First-principles data

We ran HSEsol on Ge2SiN4 (R3m) and found that its calculated maximum bandgap in the neighbourhood of the Fermi energy is 3.039 eV and its calculated HOMO-LUMO energy gap ΔE$_{HL}$ is 3.039 eV.